Simulation summary

## TiFeO3 in R3c, No. 161
optB88-vdW results
net magnetic moment μ: 0.80 μ_B/atom

## CrFe3Se4 in P-43m, No. 215
PBEsol results
remark: doubtful
net magnetic moment μ: 0.98 μ_B/atom

## CrPS3 in C2/m, No. 12
rev-vdW-DF2 results
net magnetic moment μ: 0.56 μ_B/atom

## Cs3FeO4 in I4/mmm, No. 139
LAK results
net magnetic moment μ: 0.62 μ_B/atom